crystal & symmetry & method & remark & result \\
\hline
YFe3Al2 & P6/mmm & r2SCAN meta-GGA & the magnetic order is undecided & largest atomic moment 2.47 μB; magnetisation 0.71 T; size of the spin polarisation at Fermi level 43 %; lead of parallel spins over the best other order 2 meV per magnetic atom \\
BiGa$_{2}$O$_{5}$ (bismuth gallium oxide) & #14 & r²SCAN+rVV10 & - & computed least direct gap 0.60 eV \\
NaMn2FeO4 & Pmn21 & r²SCAN+U & - & formation energy -1.88 eV per atom \\
Ba2SrFeN3 & P-1 & r2SCAN meta-GGA & - & formation energy -0.75 eV per atom \\